Crystal, Space group, Case, Method, Valence band maximum below the vacuum level [eV]
Pb4SnS5, C2/m, "(010) surface, 8.3 Å film", PBEsol, 4.44
Al2Ga3N2Sb3(010), Cm, slab thickness = 5.7 Å, PBEsol, 4.97
Mg2N3Ta(100), Cmc2_1, slab thickness = 10.1 Å, PBEsol, 4.79
F6In2Zr(010), C2/m, slab thickness = 11.6 Å, PBEsol, 6.17
F6PbZn(11-20), R-3, slab thickness = 13.1 Å, vdW-DF2, 9.67
Na2ZnSiSe4, I-4, "(100) surface, 10.0 Å film", r2SCAN, 5.99
CuLaO3(100), Pbcm, slab thickness = 8.0 Å, r²SCAN+D3(BJ), 5.08
tin(II) telluride (SnTe), Pnma, "2D sheet, 2-layer stack", LDA, 4.37